DFT results

Task: estimate the RPBE result for fcc calcium.
Answer: a-axis lattice constant 5.621 angstrom
Measurements on it find a = 5.582 Å (fcc).

Task: estimate the PBE0-D3(BJ)//ωB97X-D3(BJ) result for gaseous GeH2I2 (name: diiodogermane).
Answer: vertical ionization energy 9.22 eV

Q: What does r2SCAN+rVV10 give for one HF molecule in organosilicate glass (SiCOH) with 25% of its bridges as Si-CH2-Si (Si32C16O48H32 model) (saddle-point configuration, bottleneck ring of one model cell (9 Si, 3 C, 6 O), center-to-nearest-atom distance 1.52 Å in the undisturbed glass, minimum contact distance 2.17 Å (F···H)) (remark: the glass is a bond-switching model)?
A: The highest harmonic vibrational wavenumber of the guest in the rigid glass is 3910 1/cm, the ω_harm of the guest (2nd highest mode, fixed host) is 500 1/cm, the 3rd highest harmonic frequency from the guest-only partial Hessian is 180 1/cm, the rigid-host harmonic frequency ω of guest mode 4 (in descending order of frequency) is 110 1/cm and the rigid-host harmonic frequency ω of guest mode 5 (in descending order of frequency) is 70 1/cm.

Q: What does r2SCAN give for nitrogen substituting for oxygen in amorphous indium zinc oxide with In:Zn = 5:1 (O site, d(O–Zn) = 1.97, 2.01 Å and d(O–In) = 2.16, 2.18 Å in the pristine structure) (remark: a learned potential made the glass; not checked against measurements, and a related check on crystals missed; the RPA puts such levels lower in energy; one site in one model; in a larger cell the conduction band may take its electrons)?
A: The (1+/1-) charge transition level below the CBM is 0.27 eV.

Task: estimate the harmonic transition-state theory on RPBE//rev-vdW-DF2 result for Al(CH3)2Br_ads → Al(CH3)2_ads + Br_ads on aluminum-terminated Al3Ti(110) (remark: an adsorbate has partly split; only an estimate, as no saddle converged).
Answer: log10 of the forward rate constant in s⁻¹ at 200 °C 13.0, log10 of the forward rate constant in s⁻¹ at 300 °C 13.1 and log10 of the forward rate constant in s⁻¹ at 400 °C 13.1

Task: estimate the r2SCAN + Landauer transport result for Al at the Σ11 (113) symmetric tilt boundary about [1-10] in fcc Cu (substitutional at Cu site, 1.18 solute atoms/nm²) (remark: this method missed its lab check on pure metals' clean boundaries; may not be converged).
Answer: additional specific resistance due to the solute 0.0155 fΩ m², specific resistance 0.0805 fΩ m², 1 − T̄ (T̄ = mean electron transmission probability) 8.37 % and G/A (Landauer) 1.039 ×10¹⁵ S/m²

Task: estimate the HSE06 on r2SCAN+rVV10 geometries result for brookite TiO2 with 1 Sn for Ti in 16 formula units (stress-free) (remark: the same calculation in r2SCAN+rVV10 missed its lab check; these methods wrongly put other TiO2 phases below rutile; the brookite cell's phonons weren't tested).
Answer: ΔE_tot w.r.t. the rutile-type phase -31.5 meV per formula unit

Q: What does r2SCAN ΔSCF on r2SCAN+rVV10 geometries give for a surface O atom (bonded to Hf, and to Ti of the adsorbate; accepting an H bond from O; 0.1 Å above the adsorbate-free surface's top heavy atom) beside the adsorbed product of the step O-H* + TiCl4 → O-TiCl3* + HCl on hydroxylated monoclinic HfO2(-111), with 2.3 terminal OH and 2.3 bridging OH per nm² (coverage 0.76 per nm²) (remark: its lab check passed, but had no case like this; the product may have lower forms)?
A: The O 1s core-level binding energy (CLBE, from the surface's pre-adsorption vacuum level, aligned to one measured peak) is 535.45 eV, the ΔEB(O 1s) relative to the substrate line is 0.25 eV, the O 1s BE shift from the substrate line (initial-state part only) is 0.39 eV and the core-hole screening contribution to the O 1s BE shift relative to the substrate signal is -0.14 eV.

Task: estimate the PBE0-D3(BJ)//ωB97X-D3(BJ) result for the gas-phase dissociation MnMe(CO)2 → Mn(CO)2 + CH3 (remark: not checked against measurements).
Answer: D_0 2.04 eV

Task: estimate the HSE06 result for a Cl_O center in macedonite (PTO) (Wyckoff 1b site, 1-fold coordinated by Ti, mean neighbour distance 1.76 Å) (remark: the host's gap is unsure; this method missed its lab check).
Answer: (1+/0) charge transition level above the VBM 2.32 eV and donor ionization energy (1+/0) 0.82 eV

Task: estimate the r2SCAN+rVV10//rev-vdW-DF2 result for H_ad on Rh(211) (remark: the same calculation in rev-vdW-DF2 missed its lab check; the slab's lower magnetic state isn't used).
Answer: E_form (ref. H2(g)) -0.68 eV

Q: What does transition-state theory on rev-vdW-DF2//r2SCAN+rVV10 give for tricarbonyl(trimethylenemethane)ruthenium adsorbed on O-covered TiN(111) (1 ML O in the sites the next N layer would occupy), 1/3 of the O carrying H (surface cell area 0.93 nm², p = 10 Pa) (remark: not checked against measurements)?
A: The log₁₀ of the equilibrium fractional surface coverage of the undissociated molecule at 250 °C, reactions excluded is -8.3.

Q: What does PBE0-D3(BJ)//ωB97X-D3(BJ) give for the gas-phase dissociative electron attachment e⁻ + Cu(thd) → Cu + thd⁻ (thd: 2,2,6,6-tetramethyl-3,5-heptanedionato) (remark: not checked against measurements)?
A: The 0 K thermochemical limit for the reaction is 0.50 eV.

Q: What does r2SCAN-D4//ωB97X-D3(BJ) give for the gas-phase ligand exchange SiH3N(CH3)2 + Al(N(CH3)2)3 → SiH2(N(CH3)2)2 + AlH(N(CH3)2)2 (remark: not checked against measurements)?
A: The reaction enthalpy ΔHr (298 K) is 8.4 kJ/mol.

Q: What does scalar-relativistic LDA give for a two-atom system of uncharged K and Fe in free space (head-on impact, CM-frame energies, lowest electronic state obtained) (remark: not checked against measurements)?
A: The classical turning point at 1000 eV is 0.4902 angstrom and the classical turning point at 3000 eV is 0.3283 angstrom.

Q: What does optB88-vdW//rev-vdW-DF2 give for the decomposition of adsorbed Al(CH3CH(CH2)CH3)2(Me-amd) to adsorbed Al(CH3CH(CH2)CH3)2 and adsorbed Me-amd on the Al/Co-terminated (110) surface of CoAl (Me-amd: N,N'-dimethylacetamidinate) (remark: the same calculation in rev-vdW-DF2 missed its lab check)?
A: The Ea,app (from the gas-phase reactant) is -2.02 eV.

Q: What does rev-vdW-DF2//r2SCAN+rVV10 give for the reaction HCl(g) → HCl(surface, split or whole) on (0001)-oriented α-quartz SiO2 taken from a bare surface of siloxane bridges to a loading of 1.4 adsorbed HCl per nm² (1.44 nm² surface cell) (remark: not checked against measurements; a rebuilt layer, which a real surface needn't reach)?
A: The mean ΔE_rxn from zero up to this coverage is -0.83 eV and the incremental reaction energy, averaged from 0.7 per nm² up to this coverage is -0.82 eV.

Q: What does DD-RSH-CAM give for a Cr_i center in ceria (cerium dioxide) (remark: a lower state may be missing; less sure for a partly filled d or f shell; r2SCAN misplaces the host's 4f levels; a charge may not be stable; this method missed its lab check)?
A: The (5+/4+) charge transition level above the VBM is 0.22 eV and the (5+/4+) charge transition level below the CBM is 4.91 eV.

Q: What does PBEsol on rescaled r2SCAN geometries (VASP) give for the Al_Si substitutional defect at a (0001) double Shockley SF (DSSF) with (6,2) stacking in silicon carbide (space group #186) (4H crystal, Zhdanov numbers ordered toward the Si face, Q = -1, vs. the same defect on a hexagonal bulk site on the energetically favored side of the polar fault) (remark: not checked against measurements; uncertain by about 0.01 eV from the potential step across the fault)?
A: The site energy at 0.9 Å from the fault center toward the anion face (cubic stacking) is 0.215 eV, the segregation energy in a cubic-stacked layer 1.6 Å from the fault centre towards the cation face is 0.150 eV and the segregation energy in a cubic-stacked layer 4.1 Å from the fault centre towards the cation face is 0.078 eV.

Task: estimate the HSE06 result for C on Si's site next to interstitial F in diamond cubic Si (space group Fd-3m) (in its lowest form at each charge).
Answer: minimum principal component of the elastic dipole tensor, charge state +1, Fermi level at the valence band maximum (positive for expansion) -12.0 eV, P2 (principal elastic dipole components ordered P1 ≤ P2 ≤ P3, positive = expansive), q = +1, EF = E_VBM -11.3 eV and maximum eigenvalue of the elastic dipole tensor Pij for q = +1 and EF = E_VBM (positive = expansive) 0.8 eV

Q: What does ωB97M-V//ωB97X-D3(BJ) give for gaseous MoF2 (name: molybdenum difluoride)?
A: The Mo(5s) character of the hole left by vertical ionisation is 43 %, the Mo(4d) character of the hole left by vertical ionisation is 42 %, the F(2p) character of the hole left by vertical ionisation is 7 %, the weight of the vertical-ionisation hole orbital outside the span of the occupied free-atom shells is 7 % and the root-mean-square orbital radius r_rms of the electron removed by vertical ionization is 1.6 angstrom.

Task: estimate the HSE06+rVV10 on r2SCAN+rVV10 geometries result for single Na atom on freestanding 1H-MoSe2 monolayer with an Se divacancy formed by removing the top and bottom Se atoms of one column (remark: not checked against measurements).
Answer: penetration barrier through the sheet from the landing site 3.87 eV

Task: estimate the r2SCAN+rVV10 result for a C atom (bonded to 3 H and N; one of 2 alike) of intact adsorbed SiMe3(NMe2) on adsorbate-free (111) surface of CoSi2 with Si/Co/Si as its top three atomic layers (coverage = 0.91/nm2).
Answer: bond distance R(C–H) 1.09 angstrom, bond distance R(C–N) 1.49 angstrom and vertical position with respect to the top non-H surface atom prior to adsorption 2.6 angstrom

Q: What does RPBE at r2SCAN's lattice give for Si on Ga's site next to interstitial O in InGaZnO4 (space group P2/m) (Ga and Zn ordered in rows, charge -1, C1 symmetry, local vibrational mode: the 2nd highest of 4) (remark: its lab check passed, but had no case like this)?
A: The vibrational frequency in the harmonic approximation is 890 1/cm.